DFT results

GGA-PBEsol predicts that orthorhombic TiZrSi2 (Pmn21, #31) (+0.5% biaxial strain in the (001) plane) has an electronic DOS in a window of about ±0.2 eV centered on the Fermi energy of 0.289 states/eV per atom, a strain energy E_s of 0.557 meV atom⁻¹ and an avg. in-plane stress (+ = tension) of 1.618 GPa.
rVV10 predicts that PtNi4 (R-3m) (+2% biaxial strain in the (0001) plane, other dimensions held) has an electronic DOS in a window of about ±0.2 eV centered on the Fermi energy of 1.667 states/eV per atom, a spin polarisation in the vicinity of the Fermi level of -77.19 % and a largest on-site spin moment of 0.762 μB.
LDA predicts that hcp Cd (P63/mmc) (at 6 GPa) has an electronic DOS in a window of about ±0.2 eV centered on the Fermi energy of 0.187 states/eV per atom and a mean carrier speed at the Fermi energy of 14.69 10⁵ m/s.
WC predicts that monoclinic Sn2Cu3Ag2Pd (Pm, #6) (-2.4% uniaxial strain along [100]) has an electronic DOS in a window of about ±0.2 eV centered on the Fermi energy of 0.327 states/eV per atom.
PBE+D3(BJ) predicts that MoReS2Se2 (P-6m2) (+2.4% biaxial strain in the (0001) plane) has an electronic DOS in a window of about ±0.2 eV centered on the Fermi energy of 0.529 states/eV per atom, a strain energy E_s of 10.30 meV atom⁻¹ and an avg. in-plane stress (+ = tension) of 3.658 GPa.
GGA-PBE gives tetragonal SnAl2PbO6 (P4/mmm, #123) (on the lattice of PbTi2SnO6) an electronic DOS in a window of about ±0.2 eV centered on the Fermi energy of 0.342 states/eV per atom.
WC predicts that orthorhombic TiZrHf2N4 (Cmmm, #65) (+5.4% shear strain between [001] and [010]) has an electronic DOS in a window of about ±0.2 eV centered on the Fermi energy of 0.358 states/eV per atom.
GGA-PBE gives monoclinic NiCo5Ru (Cm, #8) (-2.4% uniaxial strain along [010]) an electronic DOS in a window of about ±0.2 eV centered on the Fermi energy of 1.389 states/eV per atom, a spin polarisation in the vicinity of the Fermi level of -42.86 %, a largest on-site spin moment of 1.796 μB, a strain energy E_s of 5.740 meV atom⁻¹ and a uniaxial normal stress (compression negative) of -7.135 GPa.
GGA-PBE predicts that tetragonal CeCsO2 (P4/mmm, #123) (+2% uniaxial strain along [001]) (remark: doubtful) has an electronic DOS in a window of about ±0.2 eV centered on the Fermi energy of 0.872 states/eV per atom and a spin polarisation in the vicinity of the Fermi level of 82.07 %.
GGA-PBEsol gives orthorhombic FeSb2 (Pnnm, #58) (-1.5% biaxial strain in the (010) plane) (remark: doubtful) an electronic DOS in a window of about ±0.2 eV centered on the Fermi energy of 0.390 states/eV per atom.
r²SCAN+rVV10 gives tetragonal Ni2LuB2C (I4/mmm, #139) an electronic DOS in a window of about ±0.2 eV centered on the Fermi energy of 0.465 states/eV per atom.
GGA-PBEsol predicts that hexagonal BiAgEu (P63/mmc, #194) (+2% biaxial strain in the (0001) plane) (remark: doubtful) has an electronic DOS in a window of about ±0.2 eV centered on the Fermi energy of 0.815 states/eV per atom and a spin polarisation in the vicinity of the Fermi level of 84.59 %.
LDA gives rhombohedral Al2AgCu2 (R-3m, #166) an electronic DOS in a window of about ±0.2 eV centered on the Fermi energy of 0.282 states/eV per atom.
GGA-PBEsol gives tetragonal MnNa4N2S (P4/mmm, #123) (at 6 GPa) an electronic DOS in a window of about ±0.2 eV centered on the Fermi energy of 0.210 states/eV per atom.
GGA-PBE gives rhombohedral VTiC2 (R-3m, #166) (-1% biaxial strain in the (11-20) plane) an electronic DOS in a window of about ±0.2 eV centered on the Fermi energy of 0.412 states/eV per atom, a mean carrier speed at the Fermi energy of 4.103 10⁵ m/s, a strain energy E_s of 3.734 meV atom⁻¹ and an avg. in-plane stress (+ = tension) of -6.295 GPa.
GGA-PBEsol predicts that Hf2Ti3N5 (C2/m) (-1% biaxial strain in the (001) plane) has an electronic DOS in a window of about ±0.2 eV centered on the Fermi energy of 0.390 states/eV per atom, a strain energy E_s of 4.023 meV atom⁻¹ and an avg. in-plane stress (+ = tension) of -6.040 GPa.
GGA-PBEsol gives monoclinic NiLiO2 (C2/m, #12) (at 10 GPa) an electronic DOS in a window of about ±0.2 eV centered on the Fermi energy of 0.604 states/eV per atom, a mean carrier speed at the Fermi energy of 1.672 10⁵ m/s, a spin polarisation in the vicinity of the Fermi level of 99.91 % and a largest on-site spin moment of 0.730 μB.
PBE+SOC gives B2 RhMg (remark: doubtful) an electronic DOS in a window of about ±0.2 eV centered on the Fermi energy of 0.642 states/eV per atom.
r²SCAN gives orthorhombic NbHf2VC4 (Pmmm, #47) (-1% biaxial strain in the (001) plane) an electronic DOS in a window of about ±0.2 eV centered on the Fermi energy of 0.357 states/eV per atom, a strain energy E_s of 4.388 meV atom⁻¹ and an avg. in-plane stress (+ = tension) of -6.302 GPa.
WC predicts that hexagonal TaC (P-6m2, #187) (on the lattice of MoC) has an electronic DOS in a window of about ±0.2 eV centered on the Fermi energy of 0.692 states/eV per atom and a mean carrier speed at the Fermi energy of 4.275 10⁵ m/s.
LDA predicts that ε-FeSi-type NiSi (-4.5% uniaxial strain along [111], other dimensions held) (remark: doubtful: the k-mesh, or the interpolation on it, may be too coarse) has an electronic DOS in a window of about ±0.2 eV centered on the Fermi energy of 0.323 states/eV per atom.
PW91 gives C54 TiSi2 (Fddd) (-1.2% uniaxial strain along [010]) (remark: doubtful: the average over energy may be far from the value at the Fermi level itself, and can even change the other way) an electronic DOS in a window of about ±0.2 eV centered on the Fermi energy of 0.369 states/eV per atom.
LDA gives WGeSi (Cm) an electronic DOS in a window of about ±0.2 eV centered on the Fermi energy of 0.160 states/eV per atom.
PBE+D3(BJ) gives trigonal GaLiSSe (P3m1, #156) (+2% biaxial strain in the (0001) plane, other dimensions held) an electronic DOS in a window of about ±0.2 eV centered on the Fermi energy of 0.177 states/eV per atom, a strain energy E_s of 3.225 meV atom⁻¹ and an avg. in-plane stress (+ = tension) of 1.398 GPa.